| Crystal | Space group | Theory | Remark | Energy of mixing from GaIn3N4 and GaSc3N4 in the Cm structure [meV/atom] |
|---|---|---|---|---|
| triclinic GaSc2InN4 | P1, No. 1 | SCAN | doubtful: it includes the strain energy of another functional's geometry | 42.44 |